BaMgPt2Al in I-4m2, (100) surface, 6.4 Å film | DFT-LDA | N(E) within ~0.2 eV of EF: 0.451 states/eV per atom
Ba2Zn, (110) film, about 12 Å thick, with Ca for the outermost Ba | DFT (r2SCAN) | N(E) within ~0.2 eV of EF: 0.937 states/eV per atom
F1 La1 P1 Rh1 in P4/nmm, no. 129, (100) surface plane, 7.8 Å thick film | hybrid DFT (HSE06) | N(E) within ~0.2 eV of EF: 0.287 states/eV per atom
Al4 Co5 Ga1 in P4/mmm, no. 123 | DFT (r2SCAN) | N(E) within ~0.2 eV of EF: 0.442 states/eV per atom
B1 Ni6 Y2 in Fm-3m, no. 225 | DFT (r2SCAN) (remark: doubtful: the average over energy may be far from the value at the Fermi level itself, and can even change the other way) | N(E) within ~0.2 eV of EF: 0.687 states/eV per atom
Al1 Au1 Ta2 in P4/mmm, no. 123 | hybrid DFT (HSE06) | N(E) within ~0.2 eV of EF: 0.403 states/eV per atom | Fermi velocity averaged over the Fermi surface: 5.532 10⁵ m/s
Ag3 Au1 Mg1 in Cmcm, no. 63, (110) surface plane, 7.9 Å thick film | MS-PBEl | N(E) within ~0.2 eV of EF: 0.294 states/eV per atom
Ni3 Pt1 in R-3m, no. 166, (10-10) surface plane, 6.8 Å thick film | HISS | N(E) within ~0.2 eV of EF: 0.255 states/eV per atom | spin polarisation near the Fermi level: -16.55 % | largest on-site spin moment: 0.998 Bohr magnetons
Al5 Co1 Ru4 in P4/mmm, no. 123, (110) surface plane, 8.3 Å thick film | HSE12 | N(E) within ~0.2 eV of EF: 0.423 states/eV per atom
Ba2 Ni2 Rh1 in R-3m, no. 166 | DFT (r2SCAN) | N(E) within ~0.2 eV of EF: 0.703 states/eV per atom | stiffness matrix element C11: 108.8 GPa | stiffness matrix element C12: 42.05 GPa | stiffness matrix element C13: 1.76 GPa | stiffness matrix element C33: 34.20 GPa | stiffness matrix element C44: -0.40 GPa
Nb1 S8 Zr3 in R-3m, no. 166, free-standing 2D crystal, 2-layer | rev-vdW-DF2 | N(E) within ~0.2 eV of EF: 0.384 states/eV per atom
Ge1 Hf1 Ti1 in I4/mmm, no. 139, (001) surface plane, 14.7 Å thick film | optPBE-vdW | N(E) within ~0.2 eV of EF: 0.924 states/eV per atom
C2 Co1 Sc1 in P4/nmm, no. 129, (100) surface plane, 5.0 Å thick film | DFT (PBEsol) | N(E) within ~0.2 eV of EF: 0.596 states/eV per atom
La5 Si1 Te4 in I4/m, no. 87, (001) surface plane, 12.7 Å thick film | DFT (r2SCAN) | N(E) within ~0.2 eV of EF: 0.518 states/eV per atom
Ni1 Y1 Zn3 in P2_1/m, no. 11, (010) surface plane, 8.0 Å thick film | DFT (r2SCAN) | N(E) within ~0.2 eV of EF: 0.541 states/eV per atom
B2 Mo1 Ni1 in P2_1/m, no. 11 | mBEEF | N(E) within ~0.2 eV of EF: 0.248 states/eV per atom